Calculated properties

| compound | method | formation enthalpy [eV atom⁻¹] |
|---|---|---|
| cubic rubidium hexafluorotitanate | DFT-r2SCAN | -3.5 |